Q: What does r2SCAN+D4 give for orthorhombic bismuth(III) chloride (BiCl₃) [Pnma, No. 62]?
A: The crystal density is 4.92 g/cc.
Measurements on BiCl3 (Pna21) find a density of 4.75 g/cm³ (printed as specific gravity).

Q: What does HSE give for orthorhombic Ag1 Cs2 S4 V1 [Fddd, No. 70]?
A: The computed min. direct gap is 2.60 eV.

Q: What does HSE give for rhombohedral Na1 Rh1 S2 [R3̄m, No. 166]?
A: The computed min. direct gap is 2.25 eV.

Task: estimate the r²SCAN result for tetragonal Pd8 Pt4 Te5 [I4/m, No. 87].
Answer: V/N 18 Å³ per atom

Task: estimate the r²SCAN result for Fe2RhGe [F-43m].
Answer: crystal density 9.39 g/cc, decomposition energy (negative if stable) 63 meV atom⁻¹, cohesive energy 4.88 eV atom⁻¹ and N(EF) 0.56 per eV per atom

Task: estimate the HSE result for cubic Ba2 Eu1 Mo1 O6 [Fm3̄m, No. 225].
Answer: computed min. direct gap 0.47 eV

Task: estimate the r²SCAN result for orthorhombic Ga2 Hf1 O5 [Cmcm, No. 63].
Answer: crystal density 6.91 g/cc, decomposition energy (negative if stable) 89 meV atom⁻¹ and cohesive energy 5.92 eV atom⁻¹

Q: What does HSE give for orthorhombic Ba1 Hf2 O6 Sr1 [Pmc2₁, No. 26]?
A: The computed min. direct gap is 5.44 eV.

Task: estimate the r2SCAN+U result for orthorhombic Ba3 Cr1 La1 O12 Tc3 [Pmm2, No. 25].
Answer: computed bandgap 1.4 eV

Q: What does HSE give for rhombohedral La1 Li1 O6 Ti2 [R32, No. 155]?
A: The E_f is -3.2 eV atom⁻¹.

Q: What does r²SCAN give for orthorhombic dilithium metasilicate (Li₂SiO₃) [C222₁, No. 20]?
A: The r2SCAN-calculated ε_inf is 2.59.

Q: What does r2SCAN+U give for KY2NiO5 [Pnma]?
A: The computed bandgap is 0.7 eV.